Computed values

[r2SCAN] Ti2Os4SnGe (P4/mmm): E_f = -0.36 eV atom⁻¹
[r2SCAN] hexagonal N4 Si2 Ti1 (P63/mmc): E_f = -1.23 eV atom⁻¹